DFT results

At the ωB97M-V//r2SCAN+rVV10 level, H2 adsorbed on a full inhibitor layer of butylphosphonic acid (bound by BuPO3H2 + OH* → PC4H10O3* + H2O; 3.4 per nm²) on non-crystalline TiO2 with 4.1 surface OH groups per square nanometer (cell footprint 1.46 nm²) (remark: r2SCAN+rVV10 missed its lab check on layers' densities and losses; one patch of a glass that a learned potential made) shows a molecular adsorption energy (negative if bound) of -0.11 eV.